With r²SCAN with independent particles and r²SCANh's gap, at 589 nm, we obtain for Ca₂FeOsO₆ in P2₁/c, no. 14 (gap: own, wavelength: 589, thickness: 50) a refractive index at 589 nm, if that lies below the direct gap of 3.01 and a birefringence at 589 nm, if that lies below the direct gap of 0.056.
With r2SCAN, we obtain for GaSiCN in Pmm2, no. 25 a formation energy of -0.43 eV/atom.
Calculations on ZnAlSiN₃ in Cm, no. 8 with r2SCAN yield a bulk modulus of 210 GPa.
With HSE06, we obtain for Ag2CdSiTe4 in Pmn21 a theoretical least direct gap of 1.16 eV.
Calculations on Mg2Al3Si5 in Pm with r2SCAN yield a shear modulus of 31 GPa and a Young's modulus of 80 GPa.
Calculations on NaNbTe₂ in P6₃/mmc, no. 194 with r2SCAN yield a volume of 25.5 Å³/atom.
With r2SCAN, we obtain for VMnCo₄Ge₂ in Amm2, no. 38 a formation energy of -0.22 eV/atom.
With HSE06, we obtain for InO(NO₃) in R3̄, no. 148 (carriers: electrons) an electron mass in HSE06, in the lightest direction of 0.42 mₑ, an electron mass in HSE06, in the heaviest direction of 1.10 mₑ, a density-of-states mass of the electrons in HSE06 of 0.75 mₑ, an assured density-of-states mass of the electrons in HSE06 of 0.75 mₑ, a complexity factor of the electrons in HSE06 of 1.1 and an assured complexity factor of the electrons in HSE06 of 1.1.
With r²SCAN+rVV10, we obtain for a (110)-oriented zinc-blende CuCl surface in F4̄3m, no. 216 (remark: perhaps lowered by a distortion) a surface energy of 0.24 J/m2.
Calculations on LaAcAl₂O₆ in P4/mmm, no. 123 with HSE06 yield a formation energy of -3.42 eV/atom.
Calculations on Zn3Mn5O8 in P-4 with r²SCAN+U yield a bulk modulus of 130 GPa.
With r2SCAN, we obtain for LiCaBr₅ in Pnma, no. 62 a shear modulus of 5 GPa and a Young's modulus of 13 GPa.
With Ziman's formula (on r²SCAN's electron-phonon coupling, with PBEsol's spin-orbit correction), we obtain for In4As3Te in I-42m a rise of the phonon-limited resistivity with temperature at 300 K in r2SCAN, with any correction for spin-orbit coupling of 0.345 % per K.
With Boltzmann equation in PET-MAD, on a structure that the potential relaxed and DFT didn't, we obtain for Ca₂Sb₂O₅ in Pnma, no. 62 (temperature: 300) a share of the lattice thermal conductivity that is tunnelling between modes at 300 K by the Boltzmann equation in a learned potential of 12.02 %, a share of the heat-carrying phonons' scattering that is by four-phonon collisions at 300 K by the Boltzmann equation in a learned potential of 4.5 %, a free path beyond which half of the heat is carried at 300 K by the Boltzmann equation in a learned potential of 22.3 nm, a lattice thermal conductivity along a at 300 K by the Boltzmann equation in a learned potential of 1.43 W/(m K), a lattice thermal conductivity along b at 300 K by the Boltzmann equation in a learned potential of 3.32 W/(m K) and a lattice thermal conductivity along c at 300 K by the Boltzmann equation in a learned potential of 4.38 W/(m K).
With HSE06 with independent particles, at long wavelengths, we obtain for GaSbSe in Pnma (wavelength: 850) a long-wave refractive index by independent particles on HSE06's bands of 3.23 and a long-wave birefringence by independent particles on HSE06's bands of 0.178.
With r²SCAN+U, we obtain for Al₂CrV₃O₁₂ in C2/m, no. 12 an energy above competing phases of 19 meV/atom.
Calculations on TiNb₅GeSb in Pmm2, no. 25 with r2SCAN yield a formation energy of -0.34 eV/atom.
Calculations on PdF₂ in Pa3̄, no. 205 with r2SCAN yield a shear modulus of 35 GPa and a Young's modulus of 96 GPa.
With r2SCAN, we obtain for a (101)-oriented FeNi surface in I4₁/amd, no. 141 a work function of 3.93 eV.
With r2SCAN, we obtain for Ir₉Si₅ in P3̄m1, no. 164 a magnetic moment of 0.00 μB/atom.
Calculations on K₂Mg₃Te₄ in Cm, no. 8 with r²SCAN+rVV10 yield a volume of 35.0 Å³/atom.
Calculations on IrPd₂Ag in R3̄m, no. 166 with r2SCAN yield a bulk modulus of 195 GPa.
Calculations on Li₄Pt in I4/m, no. 87 with r2SCAN yield a volume of 14.6 Å³/atom.
Calculations on Th3P4-type Th₃As₄ (temperature: 600, bands: hse06, carriers: holes, doping: 19) with perturbation theory (r²SCAN) yield an electronic permittivity, as AMSET was given it of 19.8.
Calculations on ErCo₂B₂ in I4/mmm, no. 139 with r2SCAN yield a formation energy of -0.56 eV/atom.
Calculations on HfCl₂ in P6₃/mmc, no. 194 with r²SCAN+D4 yield a bulk modulus of 37 GPa.
Calculations on a (011)-oriented Rb₂GeH₂ surface in P1̄, no. 2 with r2SCAN yield a surface energy of 0.14 J/m2.
With r²SCAN+U, we obtain for γ′-V₂O₅ a bulk modulus of 30 GPa. When V2O5 (Pmmn) is measured, the bulk modulus is 50 GPa.
Calculations on GaAlSb₂ in I4̄2d, no. 122 (temperature: 300) with Boltzmann equation in r²SCAN+rVV10 yield a mean lattice thermal conductivity in r2SCAN with dispersion forces at 300 K of 41.9 W/(m K), a lattice thermal conductivity in its worst direction at 300 K by the Boltzmann equation in r2SCAN of 40.12 W/(m K), a ratio of the best direction's lattice thermal conductivity to the worst's at 300 K by the Boltzmann equation in r2SCAN of 1.07, a mean width of the phonons, as a share of their frequency, at 300 K by the Boltzmann equation in r2SCAN of 0.43 % and a share of the lattice thermal conductivity that is tunnelling between modes at 300 K by the Boltzmann equation in r2SCAN of 0.36 %.
Calculations on Ag2TeCl6 in P-31m with r²SCAN+rVV10 yield a shear modulus of 9 GPa and a Young's modulus of 26 GPa.
With r²SCAN+rVV10, we obtain for a (100)-oriented HgGeSe surface in P2₁/m, no. 11 a surface energy of 0.37 J/m2.
Calculations on NaHgCdInTe₄ in I4̄, no. 82 (temperature: 600, bands: hse06, carriers: holes, doping: 19) with AMSET without the carriers' screening of phonons (r²SCAN's bands fitted to HSE06's, with spin-orbit coupling) yield a Seebeck coefficient with 10¹⁹ holes per cm³ at 600 K by AMSET of 400 μV/K, a peak power factor with holes at 600 K by AMSET of 7.4 μW/(cm K²), a peak power factor with holes at 600 K by AMSET along the best axis of 7.6 μW/(cm K²), a ratio of the best axis's peak power factor with holes at 600 K by AMSET to the worst axis's at that doping of 1.1 and a peak figure of merit with holes at 600 K for an assumed lattice of 0.35.